DFT results

HSE06 run on Al2GaBSb4 (space group R3m, rhombohedral) finished: formation energy = 0.0 eV/atom
PBEsol run on RhYLaGe (space group Amm2, orthorhombic) finished: resistivity at 300 K = 121 μΩ cm
B3PW91 run on GaYN2 (space group R3m, rhombohedral) finished: theoretical band gap = 2.7 eV
PBEsol run on ordered Ge0.25Si0.75 (space group Cmcm, orthorhombic), under biaxial strain of -2.25% in the (001) plane, other dimensions fixed finished: energy relative to the unstrained cell = 14.90 meV/atom, mean in-plane stress, positive in tension = -5.385 GPa